First-principles data

We ran r2SCAN on Ca2Ag5F12 (P-1) and found that its depth of the other spin channel's band edge below the valence band maximum is 0.17 eV and its energy of the other spin channel's band edge above the conduction band minimum is 0.01 eV.
When rhombohedral Cs3Y3USe8 (R-3m) is calculated with r2SCAN+rVV10, the depth of the other spin channel's band edge below the valence band maximum is 1.08 eV and the energy of the other spin channel's band edge above the conduction band minimum is 0.77 eV.
We ran r2SCAN+U on trigonal BaHgNiF6 (P-31c) and found that its depth of the other spin channel's band edge below the valence band maximum is 0.07 eV and its energy of the other spin channel's band edge above the conduction band minimum is 0.04 eV.
We ran r2SCAN+U on Ba2CeTaO6 (C2/m) and found that its depth of the other spin channel's band edge below the valence band maximum is 3.09 eV and its energy of the other spin channel's band edge above the conduction band minimum is 0.08 eV.
When monoclinic RbPb2CeCl8 (P2/m) is calculated with r2SCAN+U, the depth of the other spin channel's band edge below the valence band maximum is 1.28 eV and the energy of the other spin channel's band edge above the conduction band minimum is 0.48 eV.
We ran r2SCAN+U on AlNpF6 (Fm-3m) and found that its depth of the other spin channel's band edge below the valence band maximum is 4.63 eV and its energy of the other spin channel's band edge above the conduction band minimum is 0.30 eV.
We ran r2SCAN+U on KGaUBr6 (P-31c) and found that its depth of the other spin channel's band edge below the valence band maximum is 0.25 eV and its energy of the other spin channel's band edge above the conduction band minimum is 0.98 eV.
We ran r2SCAN+U+rVV10 on trigonal CeVI6 (P-31m) and found that its depth of the other spin channel's band edge below the valence band maximum is 0.18 eV and its energy of the other spin channel's band edge above the conduction band minimum is 0.40 eV.
We ran r2SCAN+U+rVV10 on monoclinic Fe2ScCl8 (Cm) and found that its depth of the other spin channel's band edge below the valence band maximum is 0.49 eV and its energy of the other spin channel's band edge above the conduction band minimum is 1.74 eV.
We ran r2SCAN+U on hexagonal YbMnO3 (P63cm) and found that its depth of the other spin channel's band edge below the valence band maximum is 0.02 eV and its energy of the other spin channel's band edge above the conduction band minimum is 0.51 eV.
When triclinic C14H18Cl2CrN2 (P-1) is calculated with r2SCAN+rVV10, the depth of the other spin channel's band edge below the valence band maximum is 1.40 eV and the energy of the other spin channel's band edge above the conduction band minimum is 0.11 eV.
We ran r2SCAN+U on trigonal NaMnMoF6 (P-31c) and found that its depth of the other spin channel's band edge below the valence band maximum is 3.09 eV and its energy of the other spin channel's band edge above the conduction band minimum is 0.53 eV.